r2SCAN predicts that Ag5 Al1 (space group P4/mmm) (at 6 GPa) has a softest optical mode frequency at q = 0 (negative if unstable) of 62.57 cm^-1.

PBEsol predicts that WZnAl2 (space group I-4m2) has a softest optical mode frequency at q = 0 (negative if unstable) of 136.5 cm^-1.

HSE06 predicts that NaICl2 (space group C2/c) (-1% biaxial strain in the (001) plane) has a softest optical mode frequency at q = 0 (negative if unstable) of 31.34 cm^-1.

HSE06 gives Rh1 Ta5 (space group C2/m) a softest optical mode frequency at q = 0 (negative if unstable) of 114.4 cm^-1.

HSE06 gives Ba2 Cr1 O6 Sb1 (space group Fm3̄m) ((111) biaxial strain, ε = +0.75%) a softest optical mode frequency at q = 0 (negative if unstable) of 126.6 cm^-1.

MACE-MPA-0 (machine-learned potential) predicts that MgBeZn2Te4 (space group R3m) (-2.4% biaxial strain in the (10-10) plane) has a softest optical mode frequency at q = 0 (negative if unstable) of 30.37 cm^-1.

PET-OMat-S (machine-learned potential) gives Hf1 O6 V1 W1 (space group P312) (remark: not the ground state) a softest optical mode frequency at q = 0 (negative if unstable) of 105.8 cm^-1.

r2SCAN+D3(BJ) gives Cl1 I1 O2 Tl2 (space group Pmm2) ((001) in-plane biaxial strain of +3.6%, no out-of-plane cell relaxation) a softest optical mode frequency at q = 0 (negative if unstable) of 26.88 cm^-1.

PET-OMat-S (machine-learned potential) predicts that Au1 Bi1 Sn1 (space group F4̄3m) has a softest optical mode frequency at q = 0 (negative if unstable) of 83.79 cm^-1.

GAM predicts that SrCa2Te3 (space group P-3m1) has a softest optical mode frequency at q = 0 (negative if unstable) of 57.60 cm^-1, an average ε∞ of 6.107, an isotropically averaged refractive index n(λ → ∞) of 2.471 and a birefringence (ne − no) of 0.003.

MACE-MPA-0 (machine-learned potential) predicts that Ta2Mo2CN3 (space group Pmm2) has a softest optical mode frequency at q = 0 (negative if unstable) of 88.31 cm^-1.

PBEsol gives Sr2AlO3H (space group I4mm) (+1.5% biaxial strain in the (110) plane) a softest optical mode frequency at q = 0 (negative if unstable) of 119.1 cm^-1, an average ε∞ of 3.872 and an isotropically averaged refractive index n(λ → ∞) of 1.968.

PBEsol gives Al1 Cu1 Se3 Zn1 (space group Cm) a softest optical mode frequency at q = 0 (negative if unstable) of 56.97 cm^-1.

rVV10 predicts that Br1 I1 O2 Y2 (space group P4mm) (under +2.25% shear between [110] and [001]) has a softest optical mode frequency at q = 0 (negative if unstable) of 61.02 cm^-1.

HSE06 gives ZrNb2W3 (space group P4/mmm) a softest optical mode frequency at q = 0 (negative if unstable) of 52.76 cm^-1.

HSE06+D3(BJ) gives Bi1 Ga1 Se1 (space group P2₁/m) (fixed AlBiSe cell) a softest optical mode frequency at q = 0 (negative if unstable) of 43.45 cm^-1.

PBEsol gives AgCu (space group P63/mmc) (on the lattice of SnCu) a softest optical mode frequency at q = 0 (negative if unstable) of 55.98 cm^-1.

rVV10 predicts that Br6 Ru1 Zr1 (space group P31m) (fixed ZrRuI₆ cell) has a softest optical mode frequency at q = 0 (negative if unstable) of 10.75 cm^-1.

r2SCAN+D3(BJ) predicts that Ac1 O6 S1 Sc1 (space group P312) has a softest optical mode frequency at q = 0 (negative if unstable) of 62.00 cm^-1, an average ε∞ of 3.711, an isotropically averaged refractive index n(λ → ∞) of 1.926 and a birefringence (ne − no) of -0.084.

MACE-MPA-0 (machine-learned potential) predicts that As1 Cd1 Ga1 S1 (space group R3m) has a softest optical mode frequency at q = 0 (negative if unstable) of 51.28 cm^-1.

rVV10 predicts that Ge1 In1 S4 Sb1 (space group R3m) has a softest optical mode frequency at q = 0 (negative if unstable) of -40.07 cm^-1.

optB88-vdW gives B19 WIr (space group Pmma) ((100) biaxial strain, ε = +1.5%) a softest optical mode frequency at q = 0 (negative if unstable) of 92.30 cm^-1.

PET-OMat-S (machine-learned potential) predicts that As1 Ru1 Ta1 (space group F4̄3m) has a softest optical mode frequency at q = 0 (negative if unstable) of 164.1 cm^-1, an average lattice thermal conductivity at 300 K of 19.16 W m⁻¹ K⁻¹ and an isotopically pure lattice thermal conductivity κ_pure at 300 K, averaged over x, y and z of 19.42 W m⁻¹ K⁻¹.

MACE-MPA-0 (machine-learned potential) gives Cl1 H1 K2 O1 (space group P2₁/m) a softest optical mode frequency at q = 0 (negative if unstable) of 54.40 cm^-1.

PBEsol predicts that magnesium germanium nitride (MgGeN₂) (space group R3m) (uniaxially strained by +1% along [0001], zero transverse strain) has a softest optical mode frequency at q = 0 (negative if unstable) of 151.2 cm^-1.

r2SCAN gives Hf1 S7 Se1 Sn3 (space group R3m) a softest optical mode frequency at q = 0 (negative if unstable) of 41.50 cm^-1, an average lattice thermal conductivity at 300 K of 3.389 W m⁻¹ K⁻¹, a lattice contribution to the thermal conductivity normal to the c axis at 300 K of 2.979 W m⁻¹ K⁻¹, a c-axis κ_lat at 300 K of 4.208 W m⁻¹ K⁻¹ and an isotopically pure lattice thermal conductivity κ_pure at 300 K, averaged over x, y and z of 3.416 W m⁻¹ K⁻¹.

r2SCAN predicts that Ag1 Pd1 Sc1 (space group Cmcm) (under +3% shear between [010] and [100]) has a softest optical mode frequency at q = 0 (negative if unstable) of 58.90 cm^-1.

r2SCAN predicts that L12 titanium trialuminide (space group Pm3̄m) (under +1.5% shear between [110] and [001]) has a softest optical mode frequency at q = 0 (negative if unstable) of 270.4 cm^-1.

rVV10 predicts that Te4 Ti1 Zr1 (space group P2/m) (under +5.4% shear between [010] and [100]) has a softest optical mode frequency at q = 0 (negative if unstable) of 71.33 cm^-1.

r2SCAN gives La3 Mn1 Sb1 (space group P4mm) a softest optical mode frequency at q = 0 (negative if unstable) of -111.5 cm^-1.

r2SCAN gives Al1 Ga1 N3 Sc1 (space group Imm2) (uniaxially strained by -1.5% along [010]) a softest optical mode frequency at q = 0 (negative if unstable) of 161.6 cm^-1, an average lattice thermal conductivity at 300 K of 8.110 W m⁻¹ K⁻¹ and an isotopically pure lattice thermal conductivity κ_pure at 300 K, averaged over x, y and z of 8.126 W m⁻¹ K⁻¹.

PBEsol predicts that SnGeS4 (space group Cmmm) has a softest optical mode frequency at q = 0 (negative if unstable) of -90.39 cm^-1.